Crystal; System; Method; Remark; Result
α-cristobalite SiO₂(101) with a single-silanol density of 4.9 nm⁻²; "reaction O-SnBr3* + H2O → O-SnBr2(OH)* + HBr (co-reactant's ligand exchange; following O-H* + SnBr4 → O-SnBr3* + HBr; the grafted Sn is bonded to one O of the surface), 1.63 nm² cell"; transition-state theory on RPBE//r2SCAN+rVV10; r2SCAN+rVV10 missed its lab check on barriers; "log10 of the rate constant of crossing the barrier in s⁻¹ (from the adsorbed state, 300 °C) 4.1; log10 of the rate constant of crossing the barrier in s⁻¹ (from the adsorbed state, 400 °C) 5.3"
β-Si₃N₄(0001) surface with 6.0 NH₂ groups and 6.0 NH groups per nm²; etch step (*N)2(*NH)SiF + HCl(g) + NH3(g) → (*N)2SiClF···*NH2 + NH3(g) (HCl adding across the Si-N back bond (to *NH), with NH3 as the proton's relay), 1.50 nm² cell; transition-state theory on RPBE//r2SCAN+rVV10; "r2SCAN+rVV10 missed its lab check on barriers; a higher saddle may lie on the way; a proton is already shared or passed in the adsorbed state; the saddle covers only a later part of the step"; "log10 of the rate constant of crossing the barrier in s⁻¹ (from the adsorbed state, 25 °C) -39.6; log10 of the rate constant of crossing the barrier in s⁻¹ (from the adsorbed state, 250 °C) -17.2; log10 of the rate constant of crossing the barrier in s⁻¹ (from the adsorbed state, 600 °C) -5.3"